Simulation summary

Task: estimate the ωB97X-D3(BJ) result for the bimolecular gas-phase exchange WHBr$_4$ + BH$_3$ → WH$_2$Br$_3$ + BH$_2$Br.
Answer: W-Br distance (reacting bond in the first reactant) 2.42 Å, W-Br Mayer bond order (reacting bond in the first reactant) 1.16, Hirshfeld charge on the W in the first reactant 0.38 e, B-H distance (reacting bond in the second reactant) 1.20 Å, B-H Mayer bond order (reacting bond in the second reactant) 0.98 and Hirshfeld charge on the B in the second reactant 0.18 e

Task: estimate the ωB97X-D3(BJ) result for the gas-phase protolysis WBr5 + H2O2 → W(OOH)Br4 + HBr.
Answer: W-Br distance (reacting bond in the first reactant) 2.39 Å, W-Br Mayer bond order (reacting bond in the first reactant) 1.20, Hirshfeld charge on the W in the first reactant 0.39 e, H-O distance (reacting bond in the second reactant) 0.97 Å and H-O Mayer bond order (reacting bond in the second reactant) 0.98

Task: estimate the ωB97X-D3(BJ) result for the gas-phase protolysis WBr5 + CH3SH → W(CH3S)Br4 + HBr.
Answer: W-Br distance (reacting bond in the first reactant) 2.39 Å, W-Br Mayer bond order (reacting bond in the first reactant) 1.20, Hirshfeld charge on the W in the first reactant 0.39 e, H-S distance (reacting bond in the second reactant) 1.34 Å and H-S Mayer bond order (reacting bond in the second reactant) 0.98